Computed values

Li$_4$MgGe$_2$S$_7$ [Cc] | r²SCAN+SOC | r2SCAN band gap with spin-orbit coupling: 3.12 eV; vs observed: Li4MgGe2S7 (monoclinic): band gap 4.12 eV
Y(SeO4)F [C2/m] | r²SCAN+SOC | r2SCAN band gap with spin-orbit coupling: 5.06 eV
chalcopyrite CdGeAs2 [I-42d] | r²SCAN+SOC | r2SCAN band gap with spin-orbit coupling: 0.13 eV; vs observed: band gap 0.53 eV (chalcopyrite, 298 K)
RbCuO [I4/mmm] | r²SCAN+SOC | r2SCAN band gap with spin-orbit coupling: 1.49 eV
LiGa(PO$_4$)F [P-1] | r²SCAN+SOC | r2SCAN band gap with spin-orbit coupling: 5.44 eV
CdI2-type nickel dioxide | r²SCAN+SOC | r2SCAN band gap with spin-orbit coupling: 1.29 eV
Li$_4$BeF$_6$ [Cc] | r²SCAN+SOC | r2SCAN band gap with spin-orbit coupling: 8.87 eV
SrThF$_6$ [Fm-3m] | r²SCAN+SOC | r2SCAN band gap with spin-orbit coupling: 7.30 eV
BaTlInAs2 [C2/m] | r²SCAN+SOC | r2SCAN band gap with spin-orbit coupling: 0.15 eV
Rb2Hg3Se4 [Ibam] | r²SCAN+SOC | r2SCAN band gap with spin-orbit coupling: 1.62 eV
niobyl phosphate (NbO(PO$_4$)) [Cc] | r²SCAN+SOC | r2SCAN band gap with spin-orbit coupling: 3.67 eV
Rb$_2$TlScF$_6$ [R-3] | r²SCAN+SOC | r2SCAN band gap with spin-orbit coupling: 5.11 eV